Within DFT-PBEsol, anatase-type TiO2 with Ti-site co-doping by 1 Sc and 1 P per 8 formula units (lowest arrangement found, stress-free, space group Cm, the ideal anatase cell's axes a ≤ b, single domain at 0 K and fixed strain) (remark: the same calculation in r2SCAN+rVV10 missed its lab check; the cell is polar, so this may be a frozen ferroelectric's response) is found to have an avg. static dielectric constant κ of 31.3, a static εr (E ∥ a) of 39.5, a static permittivity εb of 34.1 and an εc(0) of 20.2.

fluorine incorporated in place of oxygen in an amorphous InGaZnO4 network quenched at 3 kelvin per picosecond (at an O site originally bonded to In at 2.06 Å, In at 2.09 Å, In at 2.10 Å) was studied in HISS (remark: a learned potential made the glass; not checked against measurements; one site in one model), where its energy change on filling the oxygen vacancy from ½F2 (charge 0 before and +1 after, Fermi level at the conduction band edge, negative if favourable) equals -4.39 eV and its energy change on filling the oxygen vacancy from ½F2 (charge +2 before and +1 after, Fermi level at the conduction band edge, negative if favourable) equals -5.91 eV.

the TS of the silylation ZnCl2(g) + Si2H6(g) → Zn(SiH3)Cl(g) + SiH3Cl(g) (singlet path) was studied in ωB97X-D3(BJ), where its absolute value of the imaginary frequency equals 263 cm⁻¹, its additional inter-reactant Zn–Si bond distance equals 2.61 Å, its Zn-Si Mayer bond order (extra bond between the reactants) equals 0.30 and its net Hirshfeld charge on the first reactant moiety equals -0.06 e.

the gas-phase dissociation MgEt2⁺ → MgEt⁺ + C2H5 was studied in ωB97M-V//ωB97X-D3(BJ) (remark: not checked against measurements), where its ΔE_diss(0 K) equals 1.19 eV.

Within LAK on r²SCAN geometries, an O atom (bonded to 2 In and 1 Zn; to 2 In, 1 Ga and 1 Zn without the defect; 1.68 Å from the defect) at an O vacancy holding one H (charge +1; as H on metal; the missing O was bonded to 3 In and 1 Zn; nearest metals In at 2.0 Å, In at 2.2 Å, Zn at 2.2 Å, In at 2.7 Å and In at 3.5 Å) in amorphous phase of In-Ga-Zn-O with 5:1:3 cation stoichiometry (remark: such values missed their lab check; a learned potential made the glass) is found to have an oxygen-17 quadrupolar coupling C_Q of 2.67 MHz.

The etch step (*O)3SiF + Cl(g) → (*O)2SiClF + *O• (Cl• breaking the Si-O back bond, from the Si side) on α-cristobalite SiO2(101) with 4.9 F per nm² (1.63 nm² cell) was studied in transition-state theory on rev-vdW-DF2//r²SCAN+rVV10 (remark: r2SCAN+rVV10 missed its lab check on barriers; a lower path may exist; semilocal DFT tends to lower or remove radicals' barriers; without the halogen atom's spin-orbit coupling), where its log10 of the reaction rate per free site in s⁻¹ from the gas phase at 1 Torr and 25 °C equals -11.8, its log10 of the reaction rate per free site in s⁻¹ from the gas phase at 1 Torr and 250 °C equals -4.8 and its log10 of the reaction rate per free site in s⁻¹ from the gas phase at 1 Torr and 600 °C equals -1.0.

the gas-phase reaction In(vinyl)Cl2 → InHCl2 + C2H2 was studied in ωB97M(2)//PBE0-D3(BJ) (remark: not checked against measurements), where its HTS − H_reactants at 298 K, single step equals 256.4 kJ mol⁻¹.

Within DFT-r2SCAN, a free-standing 4.01 nm thick (110) film of Mo [Im-3m] (18 atomic layers, 300 K, current along [1-1-1], by projection on atomic spheres) is found to have a fraction of the ballistic conductance carried by surface states (more than 75% of their weight within 5 Å of the surface) of 13 %.

Within DFT-PBEsol, B3-type AlN with cation-site occupancies of 12.5% Ca and 12.5% Ti (stress-free, one quasi-random Al36Ca6Ti6N48 cell) (remark: not checked against measurements) is found to have an a lattice parameter of 4.502 Å.

the ligand-exchange pathway from In(CH3)3 + Al(C2H5)3 to In(C2H5)(CH3)2 + Al(C2H5)2(CH3) in the gas phase was studied in collision-limit rate theory on PBE0-D3(BJ)//ωB97X-D3(BJ) (remark: not checked against measurements; no saddle was found, and the real rate may be far lower), where its log10 of the upper-bound bimolecular rate constant in cm³/(molecule·s) at 100 °C (high-pressure limit) equals -9.6, its log10 of the upper-bound bimolecular rate constant in cm³/(molecule·s) at 200 °C (high-pressure limit) equals -9.6, its log10 of the upper-bound bimolecular rate constant in cm³/(molecule·s) at 300 °C (high-pressure limit) equals -9.5 and its log10 of the upper-bound bimolecular rate constant in cm³/(molecule·s) at 400 °C (high-pressure limit) equals -9.5.

Within rev-vdW-DF2 with HSE06 band edges, the C_i defect in zinc-blende CdS (with the pure elements as reservoirs) (remark: a lower state may be missing; not checked against measurements) is found to have a formation energy (EF = Eg/2) of 4.51 eV and a preferred defect charge q with the electron chemical potential at mid-gap of 1 e.

Within HSE06 + Boltzmann transport with a constant mean free path, Ti3Rh2In3 [P-62m] (r2SCAN structure) (remark: not checked against measurements) is found to have a three-axis-averaged transverse orbital Δρ/ρ(0) at Bℓ = 100 T nm (ℓ the mean free path) of 2.4 %, a three-axis-averaged transverse orbital Δρ/ρ(0) at Bℓ = 1000 T nm (ℓ the mean free path) of 71 %, a longitudinal orbital MR ratio [ρ(B) − ρ(0)]/ρ(0) at Bℓ = 100 T nm, three-axis mean of 0.81 % and a longitudinal orbital MR ratio [ρ(B) − ρ(0)]/ρ(0) at Bℓ = 1000 T nm, three-axis mean of 14 %.